Computed values

At the DFT-r2SCAN level, silicon (space group Fd-3m) substitutionally doped with vanadium to 7.7×10²⁰ atoms/cm³ (1.56 atomic percent) (non-SOC calculation, ordered array of neutral impurities, host at its undoped r2SCAN lattice constants) (remark: not checked against measurements; its carriers are neither clearly free nor bound; the valence band edge is ill-defined) shows a mean energy of the majority-spin V d level in the valence band (above the valence band edge) of -0.48 eV, a bottom of the majority-spin V d level in the valence band (above the valence band edge) of -1.36 eV, a top of the majority-spin V d level in the valence band (above the valence band edge) of -0.16 eV, a filling of the majority-spin V d level in the valence band of 99 % and a share on V of the majority-spin V d level in the valence band of 58 %.
At the TASK on r2SCAN+rVV10 geometries level, 2H-MoTe2 (P63/mmc) with V on 12.5% of the Mo sites (1.6×10²¹ cm⁻³) (bulk layered crystal, periodic array of neutral dopants, at the undoped r2SCAN+rVV10 lattice, no spin-orbit coupling) (remark: not checked against measurements; its carriers are neither clearly free nor bound; the valence band edge is ill-defined) shows a mean energy of the majority-spin V d level in the valence band (above the valence band edge) of -0.88 eV, a bottom of the majority-spin V d level in the valence band (above the valence band edge) of -1.74 eV, a top of the majority-spin V d level in the valence band (above the valence band edge) of -0.17 eV, a filling of the majority-spin V d level in the valence band of 100 % and a share on V of the majority-spin V d level in the valence band of 30 %.